First-principles data

rhombohedral Y8Sn3BiTe4 [R-3m]; r²SCAN+rVV10; Y 4d partial density of states at the Fermi level per eV per Y atom: 0.28; Sn 5s partial density of states at the Fermi level per eV per Sn atom: 0.001; Sn 5p partial density of states at the Fermi level per eV per Sn atom: 0.11; Bi 6s partial density of states at the Fermi level per eV per Bi atom: 0.001; Bi 6p partial density of states at the Fermi level per eV per Bi atom: 0.057; Te 5s partial density of states at the Fermi level per eV per Te atom: 0.001